DFT results

Compound  Method  Total energy change from the initial state [eV]
Si: silicon with 1 C and 1 P added, and 3 Si removed, in charge state +1, structure b857c0  Ours   (PBEsol)  -0.39